First-principles data

amorphous In-Ga-Zn oxide (In:Ga:Zn = 2:3:1), O atom (bonded to 1 In and 2 Ga at 1.80 to 2.19 Å), defect-free, quenched sample 1 by LAK on r²SCAN geometries (remark: such values missed their lab check; a learned potential made the glass) => electric quadrupole coupling constant C_Q of the O-17 nucleus 4.05 MHz
HfZrO<sub>4</sub> (space group Cmmm, #65), Na incorporated on the Hf sublattice (NaHf) by HSE => upper limit of the stable charge-state range 1 e, lowest stable charge state -3 e
amorphous In-Ga-Zn oxide (In:Ga:Zn = 1:3:2), O atom (bonded to 1 In and 2 Ga; 2.44 Å from the defect) at an O vacancy holding one H (charge -1; as H on metal; the missing O was bonded to 1 In and 3 Ga; nearest metals Ga at 1.8 Å, Ga at 2.2 Å, In at 2.2 Å, Ga at 2.4 Å and Ga at 3.0 Å) by LAK on r²SCAN geometries (remark: such values missed their lab check; a learned potential made the glass; metals trap two of the electrons, and in HSE06 such forms are almost never as stable as charge +1; includes a lasting rearrangement of the glass) => electric quadrupole coupling constant C_Q of the O-17 nucleus 5.07 MHz
a C dangling bond (backed by three Si) near the interface of SiO2 on the polar faces of 4H-SiC (model 3), 0.7 Å into the 4H-SiC from interface 2, the C face, (000-1), of 4H-SiC against SiO2, total charge 0, reaction: C• + H2 → C-H + H by LC-ωPBE + transition-state theory with a kT/h prefactor (remark: one path at one site in one model; the same calculation in HSE06 missed its lab check) => base-10 logarithm of the zero-point-corrected forward rate in s⁻¹ at 125 °C 9.6, base-10 logarithm of the zero-point-corrected forward rate in s⁻¹ at 400 °C 11.2, log10 k<sub>r</sub> (s⁻¹, ZPE-corrected, T = 125 °C) 8.9, log10 k<sub>r</sub> (s⁻¹, ZPE-corrected, T = 400 °C) 10.7